With r2SCAN, we obtain for lithium aluminum diselenide (1 1 0) (space group I-42d) (4.1-Å-thick slab) a surface energy γ of 0.3 J m-2. With HISS, we obtain for Heusler TaCo<sub>2</sub>Al (1 1 0) (6.2-Å-thick slab) (remark: doubtful: it includes the strain energy of another functional's geometry) a surface energy γ of 2.8 J m-2. With mBEEF, we obtain for NaMgCuF<sub>6</sub> (11-20) (space group P312) (10.3-Å-thick slab) (remark: doubtful: it includes the strain energy of another functional's geometry) a surface energy γ of 0.8 J m-2. With MACE-MPA-0 (machine-learned potential), we obtain for ordered AgCl<sub>0.5</sub>Br<sub>0.5</sub> (1 0 0) (space group Fmm2) (11.2-Å-thick slab) a surface energy γ of 0.1 J m-2. Calculations on zinc monoselenide (11-20) (space group R3m) (6.0-Å-thick slab) with HISS (remark: doubtful: it includes the strain energy of another functional's geometry) yield a surface energy γ of 0.4 J m-2. Experiment gives ZnSe (F-43m) a surface energy of 0.6 J/m² ((110) face, fracture energy, fracture experiments). Calculations on CaMgAgGa (1 1 0) (space group F-43m) (9.8-Å-thick slab) with LDA (remark: doubtful: it includes the strain energy of another functional's geometry) yield a surface energy γ of 0.9 J m-2. With r2SCAN, we obtain for HfCoSi<sub>2</sub> (0 0 1) (space group Cmcm) (5.8-Å-thick slab) a surface energy γ of 1.7 J m-2. Calculations on Ti<sub>2</sub>In<sub>2</sub>N (11-20) (space group R-3m) (10.9-Å-thick slab) with HSE06 (remark: doubtful: it includes the strain energy of another functional's geometry) yield a surface energy γ of 1.3 J m-2. With PBEsol, we obtain for Ta<sub>2</sub>AlC MAX phase (11-20) (space group P6<sub>3</sub>/mmc) (6.1-Å-thick slab) a surface energy γ of 3.1 J m-2. With r²SCAN+SOC, we obtain for Be<sub>2</sub>Ru (10-10) (space group P6<sub>3</sub>/mmc) (11.2-Å-thick slab) (remark: doubtful: it includes the strain energy of another functional's geometry) a surface energy γ of 3.1 J m-2. With PET-OMat-S (machine-learned potential), we obtain for the (001) surface of ZrTiN (space group C2/m) (14.8 Å film) a surface energy γ of 1.6 J m-2. Calculations on the (100) surface of YCuBC (space group P4/nmm) (7.1 Å film) with LDA (remark: doubtful: it includes the strain energy of another functional's geometry) yield a surface energy γ of 2.2 J m-2. Calculations on ordered Hf<sub>0.5</sub>Zr<sub>0.5</sub>N (0 1 0) (space group C2/m) (4.7-Å-thick slab) with r2SCAN yield a surface energy γ of 2.6 J m-2. Calculations on the (100) surface of YCoRuGe2 (space group I-4m2) (10.1 Å film) with rev-vdW-DF2 (remark: doubtful: it includes the strain energy of another functional's geometry) yield a surface energy γ of 2.1 J m-2. Calculations on the (010) surface of Ag3Al5 (space group Cm) (7.3 Å film) with PET-OMat-S (machine-learned potential) yield a surface energy γ of 0.9 J m-2. Calculations on the (100) surface of MnPt7Si2 (space group I4/mmm) (3.9 Å film) with r2SCAN (remark: not the ground state) yield a surface energy γ of 1.9 J m-2. With LDA, we obtain for CaNiAgGe (1 0 0) (space group P4/nmm) (7.9-Å-thick slab) (remark: doubtful: it includes the strain energy of another functional's geometry) a surface energy γ of 0.9 J m-2. With LDA, we obtain for Rb<sub>2</sub>SiH<sub>5</sub>F (1 0 0) (space group I4mm) (8.6-Å-thick slab) (remark: doubtful: it includes the strain energy of another functional's geometry) a surface energy γ of 0.3 J m-2. With PBEsol+D3, we obtain for BaMg<sub>2</sub>Au (0 0 1) (space group Cmcm) (12.6-Å-thick slab) (remark: doubtful: it includes the strain energy of another functional's geometry) a surface energy γ of 1.0 J m-2. Calculations on the (001) surface of GaSb (space group P42/mnm) (8.7 Å film) with vdW-DF-cx (remark: doubtful: it includes the strain energy of another functional's geometry) yield a surface energy γ of 0.5 J m-2. With r²SCAN+D3(BJ)-ATM, we obtain for BaGa<sub>2</sub>Ge<sub>2</sub> (1 0 0) (space group I4/mmm) (13.4-Å-thick slab) a surface energy γ of 0.6 J m-2. Calculations on TaNb<sub>2</sub>W<sub>3</sub> (1 1 0) (space group P4/mmm) (4.5-Å-thick slab) with optPBE-vdW (remark: doubtful: it includes the strain energy of another functional's geometry) yield a surface energy γ of 2.8 J m-2. Calculations on Sc<sub>3</sub>FeC<sub>4</sub> (0 1 0) (space group Immm) (10.8-Å-thick slab) with r2SCAN yield a surface energy γ of 2.4 J m-2. Calculations on the (010) surface of AuCuF6 (space group P21/c) (11.0 Å film) with SevenNet-0 (machine-learned potential) yield a surface energy γ of 0.3 J m-2.